As2Bi3Ga3In2 in Imm2, biaxial ε∥ = +0.75%, (001) plane
functional: DFT-PBEsol
DOS within ~0.2 eV of EF: 0.114 states/eV per atom
elastic strain energy: 0.585 meV atom⁻¹
average in-plane stress (tensile positive): 0.461 GPa

Mg6SnO8 in Fm-3m
functional: RPA@r²SCAN
heat of formation: -2.78 eV per atom